First-principles data

C in Fd-3m, Na on C's site, charge -2, spin 1/2, about C3v symmetry, nucleus: C with 4 C at 1.52 to 1.55 Å, 2.23 Å from the atom with the most spin, mean of 3 alike | PBEsol on HSE06 geometries (remark: not a gapped ground state in this method) | isotropic ¹³C hyperfine coupling constant: 22.5 MHz | dipolar part of the ¹³C hyperfine interaction, (A∥ − A$_{iso}$)/2: 2.29 MHz | spin density integrated over the atom's Voronoi cell: 0.020 electrons
4H-SiC in P6$_3$mc, Pd at the Si position ($\mathrm{Pd_{Si}}$), 4H polytype, charge 0, spin 1, on the hexagonal site of Si, about Cs symmetry, nucleus: C with 3 Si at 1.86 to 1.89 Å and 1 Pd at 2.03 Å, 2.03 Å from the atom with the most spin, mean of 2 alike | r2SCAN on HSE06 geometries (remark: the ground state is unsure; in a test radical the isotropic part was over 25% off the all-electron value) | isotropic ¹³C hyperfine coupling constant: 10.3 MHz | dipolar part of the ¹³C hyperfine interaction, (A∥ − A$_{iso}$)/2: 5.31 MHz